First-principles data

At the r2SCAN meta-GGA level, Ti3Pd on amorphous ZrO2 (remark: a learned potential made the glass) shows a Φ$_{m}$ of the separated electrode of 3.691 eV and an unrelaxed work of separation of 4.061 J/m2. At the r2SCAN+rVV10 with HSE06 band edges level, Fm-3m Al(111) on P2/c InTaO4(110) (remark: this method failed a lab check: a barrier's change between two metals on one substrate) shows a Schottky barrier height for electrons of 0.75 eV and a Schottky barrier height for holes of 4.61 eV. According to r2SCAN with HSE06 band edges, diamond(001) with a Ni$_{3}$Si overlayer (remark: this method failed its lab check) has a Schottky barrier height for electrons of 4.44 eV and a Schottky barrier height for holes of 0.86 eV. According to r2SCAN+rVV10, rhombohedral KPrO$_{2}$(10$\bar{1}$4) deposited on monoclinic Sr$_{2}$B$_{2}$O$_{5}$(001) has an ideal work of separation (W$_{sep}$) of 1.00 J/m2, a minimum interfacial distance of 2.51 Å and an interfacial dipole energy of -0.33 eV.